{"formula": "wurtzite gallium nitride", "sg": "#186", "case": "Ir(Ga), net charge 0, S = 1 spin state, roughly Cs-symmetric", "xc": "r²SCAN on HSE06 geometries", "net spin on all the Ga atoms [electrons]": 0.13, "net spin on all the Ir atoms [electrons]": 1.20, "net spin on all the N atoms [electrons]": 0.67}
{"formula": "rhodium silicide", "sg": "#62", "case": "vacancy-mediated migration of Y, Rh sublattice, paired with V_Rh, lattice parameters b < a < c", "xc": "r²SCAN", "remark": "not checked against measurements; an upper bound; activation energies built on it missed their lab check", "migration barrier (along [010]) [eV]": 2.38, "upper bound on the migration barrier (in all three dimensions) [eV]": 2.93}
{"formula": "non-crystalline Zn2SiO4", "case": "reaction Zn-O + HF → Zn-F + H-O of one molecule with one Zn-O bond, for one 2.01 Å bond chosen for a low-energy transition state, attacked Zn bonded to 4 O, leaving O bonded to 1 Si and 3 Zn at 106°, 112° and 113° to that bond", "xc": "r²SCAN on r²SCAN+rVV10 geometries", "remark": "the same calculation in r2SCAN+rVV10 missed its lab check on reaction energies; a learned potential made the glass; other bonds change too; the search is unsure in glasses with a metal; the molecule falls apart with no barrier; includes a lasting rearrangement of the glass", "reaction energy (from the free gas and the empty glass, negative if favourable) [eV]": -0.97}
{"formula": "bare Pt(111)", "case": "ordered monolayer of the alkyne C14H26 (R-C≡CH → RCC* + ½ H2, R = dodecyl), 5 molecules per nm², 1 per cell", "xc": "rev-vdW-DF2", "remark": "this kind of calculation missed its lab check", "monolayer thickness (from the uncoated surface's top atom to the molecules', not counting H) [Å]": 14.5}